Computed values

* amorphous Zr59Ta27Hf14 oxide: r²SCAN with HSE06's shift (remark: a learned potential made the glass) calculated Tauc band gap 4.87 eV, index of refraction at 633 nm 2.179
* non-crystalline Hf0.5Al0.3Ba0.2O1.65: r²SCAN with HSE06's shift (remark: a learned potential made the glass) calculated Tauc band gap 5.60 eV, index of refraction at 633 nm 1.899
* non-crystalline zirconium silicon oxynitride (Zr0.72Si0.28O1.172N0.552): r²SCAN with HSE06's shift (remark: a learned potential made the glass) calculated Tauc band gap 3.63 eV, index of refraction at 633 nm 2.240
* amorphous Nb38Te62 oxide: r²SCAN with HSE06's shift (remark: a learned potential made the glass) calculated Tauc band gap 3.59 eV, index of refraction at 633 nm 2.156
* non-crystalline Si0.6B0.21Al0.19O1.8: r²SCAN with HSE06's shift (remark: a learned potential made the glass) calculated Tauc band gap 7.21 eV, index of refraction at 633 nm 1.488
* non-crystalline Nb0.38Zr0.33Ti0.29O2.19: r²SCAN with HSE06's shift (remark: a learned potential made the glass) calculated Tauc band gap 4.24 eV, index of refraction at 633 nm 2.276
* non-crystalline Hf0.83Sr0.09La0.08Ox: r²SCAN with HSE06's shift (remark: a learned potential made the glass) calculated Tauc band gap 5.54 eV, index of refraction at 633 nm 2.038
* amorphous Hf91Sc9 oxynitride with 50% N: r²SCAN with HSE06's shift (remark: a learned potential made the glass) calculated Tauc band gap 3.16 eV, index of refraction at 633 nm 2.481